{"formula": "bare Cu(110)", "case": "reaction Ti(NMe2)4 → Ti(NMe2)3* + NMe2* (dissociative adsorption), 1.08 nm² cell", "xc": "r²SCAN+rVV10", "ΔZPE_ads before reaction [eV]": 0.00, "zero-point vibrational energy (ZPVE) correction to the reaction energy of the product relative to the separated reactants [eV]": -0.01}
{"formula": "pristine GaAs(110) surface with −1.5% strain applied in the surface plane", "case": "reaction Ga(CH3)3(g) → Ga(CH3)2* + CH3* (dissociative adsorption; Ga(CH3)2 goes to the As atom and CH3 to the Ga atom) at two bonded surface atoms (bare Ga and bare As), surface cell area 1.31 nm²", "xc": "r²SCAN+rVV10", "ΔZPE_ads before reaction [eV]": 0.04, "zero-point vibrational energy (ZPVE) correction to the reaction energy of the product relative to the separated reactants [eV]": 0.06}
{"formula": "SiO2(101) surface (α-cristobalite) bearing 4.9 OH/nm² as single silanols", "case": "reaction O-SiH2(NMe2)* + O3 → O-SiH(NMe2)(OOOH)* (oxidant's insertion; following O-H* + SiH2(NMe2)2 → O-SiH2(NMe2)* + HNMe2; the grafted Si is bonded to one O of the surface), surface cell area 1.63 nm²", "xc": "r²SCAN+rVV10", "ΔZPE_ads before reaction [eV]": 0.06, "zero-point vibrational energy (ZPVE) correction to the reaction energy of the product relative to the separated reactants [eV]": 0.19}
{"formula": "hydroxylated rutile SnO2(110), with 4.7 terminal OH and 4.7 bridging OH per nm²", "case": "reaction O-H* + SnEt4 → O-SnEt3* + C2H6 (first ligand exchange), 1.29 nm² cell", "xc": "r²SCAN+rVV10", "remark": "sensitive to the slab's thickness", "ΔZPE_ads before reaction [eV]": -0.01}
{"formula": "Ru(0001), with a quarter layer of O in hcp hollows (2×2)", "case": "reaction InMe3 → InMe2* + Me* (dissociative adsorption), 1.01 nm² cell", "xc": "r²SCAN+rVV10", "ΔZPE_ads before reaction [eV]": -0.03, "zero-point vibrational energy (ZPVE) correction to the reaction energy of the product relative to the separated reactants [eV]": 0.04}
{"formula": "bare InP(110)", "case": "reaction CBr4(g) → CBr3* + Br* (dissociative adsorption; CBr3 goes to the P atom and Br to the In atom) at two bonded surface atoms (bare In and bare P), surface cell area 1.47 nm²", "xc": "r²SCAN+rVV10", "ΔZPE_ads before reaction [eV]": 0.00, "zero-point vibrational energy (ZPVE) correction to the reaction energy of the product relative to the separated reactants [eV]": 0.01}
{"formula": "fluorine-passivated α-Al2O3(0001) with 15.3 fluorine atoms per nm²", "case": "ligand transfer F* + AlCl(CH3)2 → CH3* + AlFCl(CH3), which hands CH3 to a top Al atom (originally bonded to 3 O and 3 F; already with 2 CH3 in place of as many F), surface unit cell of 1.37 nm²", "xc": "r²SCAN+rVV10", "zero-point energy correction to the pre-reaction adsorption energy [eV]": 0.01}
{"formula": "non-crystalline Si2N2O with functional groups at areal densities of 1.7 nm⁻² (NH2), 3.4 nm⁻² (OH) and 3.4 nm⁻² (NH)", "case": "etch step (*N)(*O)2Si(NH2) + HCl(g) → (*N)(*O)2SiCl + NH3(g) (HCl replacing NH2), at the silicon atom that originally has 1.63 and 1.64 Å Si-O bonds and 1.71 and 1.72 Å Si-N bonds, losing the 1.71 Å bond, 1.18 nm² per cell", "xc": "r²SCAN+rVV10", "remark": "a proton is already shared or passed in the adsorbed state; one patch of a glass that a learned potential made; one site of one small amorphous model; the surface is metastable, as it has a lower form", "ZPE correction to E_ads (before reaction) [eV]": 0.18}
{"formula": "bare monoclinic ZrO2(-111)", "case": "etch step *ZrBr + HBr(g) → *ZrBr-Br + H (on 1 O), where Br is shared with Zr (HBr splitting its H-Br bond; once the site has reacted with 1 HBr), 1.33 nm² cell", "xc": "r²SCAN+rVV10", "zero-point energy correction to the pre-reaction adsorption energy [eV]": 0.02}
{"formula": "otherwise H-passivated 3C-SiC(001)-2×1", "case": "reaction N2(g) → N2* (addition to dangling bonds; one N atom bonds to each site) at the two atoms of one dimer (bare Si and bare Si), surface cell area 1.52 nm²", "xc": "r²SCAN+rVV10", "remark": "one of the step's bonds has already formed", "ΔZPE_ads before reaction [eV]": 0.06}
{"formula": "adsorbate-free m-WO3(001)", "case": "ligand transfer O* + Hacac → O-H* + acac*, which hands acac to a top W atom (originally bonded to 5 O), surface unit cell of 1.08 nm²", "xc": "r²SCAN+rVV10", "zero-point energy correction to the pre-reaction adsorption energy [eV]": 0.04}
{"formula": "bare amorphous HfO2", "case": "ligand transfer O* + MoF6 → O-MoF5* + F*, which hands F to a top Hf atom (originally bonded to 5 O), 1.19 nm² cell", "xc": "r²SCAN+rVV10", "remark": "one patch of a glass that a learned potential made", "zero-point energy correction to the pre-reaction adsorption energy [eV]": 0.05, "zero-point vibrational energy correction to the reaction energy, separated reactants to product [eV]": 0.03}